HSE predicts that Ga3PAs2 (space group C2/c) (remark: doubtful: it includes the strain energy of another functional's geometry) has an E_rel (reference: C2/m ordering, 56% unlike pairs) of -1.448 meV/atom.